crystal; space group; case; method; remark; result
5-layer stack of MoS2 in AbA CaC AcA BaB AbA stacking; -; sites lettered from the bottom, anions in capitals; rev-vdW-DF2 with spin-orbit coupling; not checked against measurements; "energy of the valence band top at the Gamma point measured from the vacuum level above -5.480 eV; layer 1 contribution to the VBM (layers counted from the bottom) 12 %; layer 2 contribution to the VBM (layers counted from the bottom) 37 %; layer 3 contribution to the VBM (layers counted from the bottom) 35 %; layer 4 contribution to the VBM (layers counted from the bottom) 14 %; layer 5 contribution to the VBM (layers counted from the bottom) 2 %"
Al1 N1; P63mc; ordered alloy formed by replacing 1 out of every 4 Al atoms with Ga, wurtzite structure, neutral Al3GaN4 cell of symmetry P3m1, Ga fills whole (0001) planes, in tension along [0001], other stresses relaxed; r2SCAN; -; "true tensile stress σ at ε = 1% 3.61 GPa; true tensile stress σ at ε = 2.5% 9.10 GPa; true tensile stress σ at ε = 5% 18.2 GPa; true tensile stress σ at ε = 7.5% 26.5 GPa; true tensile stress σ at ε = 10% 33.5 GPa; true tensile stress σ at ε = 12.5% 38.6 GPa"
H interstitial in amorphous InGaZnO4; -; -; HSE06 (relaxed in HSE06); "a learned potential made the glass; not checked against measurements"; standard deviation over sites of the lowest single-hop barrier for proton transfer to another O, charge +1 0.25 eV
diamond-cubic Ge; -; (Vac(Ge)–Vac(Ge)) defect complex, at the measured lattice, charge -3, spin 1/2, about C1 symmetry, nucleus: Ge with 4 Ge at 2.46 to 2.52 Å, 5.63 Å from the atom with the most spin; DD-PBE0 on HSE06 geometries; "probably depends on the cell's size; sensitive to the k-mesh"; ∫(ρ↑ − ρ↓) dV over the atom's Voronoi cell 0.028 electrons